Simulation summary

Within vdW-DF2, Mo3Nb2Ti (space group Cmm2) ((100) biaxial strain, ε = +3.6%) is found to have a V/N of 18 Å³/atom.